The reaction O-Ru(C5H5)* + N2H4 → O-Ru(NHNH2)* + CpH (co-reactant's ligand exchange; following O-H* + RuCp2 → O-Ru(C5H5)* + CpH; the grafted Ru is bonded to one O and one OH of the surface) on OH-terminated α-cristobalite SiO2(101), 4.9 single SiOH/nm² (surface supercell of 1.63 nm²) was studied in RPBE//r²SCAN+rVV10 (remark: not checked against measurements), where its adsorption energy of the reactant before it reacts (negative values mean binding) equals -0.96 eV, its reaction energy after desorption of the gaseous product, relative to the separated reactants equals 2.06 eV, its reaction energy ΔE, separated reactants → separated products, at the most favorable site found equals 1.72 eV, its E(adsorbed products) − E(separated reactants), before desorption equals -0.01 eV and its ΔE_des of the gaseous product equals 2.06 eV.
Within RPBE//r²SCAN+rVV10, the reaction PH3(g) + Cl* → PH2* + HCl(g) (exchange with a surface group; the two bonds swap partners) at a surface Si atom on chlorine-passivated silicon (001) surface with 2×1 periodicity (surface supercell of 2.36 nm²) (remark: not checked against measurements) is found to have an adsorption energy of the reactant before it reacts (negative values mean binding) of 0.07 eV, a reaction energy after desorption of the gaseous product, relative to the separated reactants of 0.54 eV and an E(adsorbed products) − E(separated reactants), before desorption of 1.60 eV.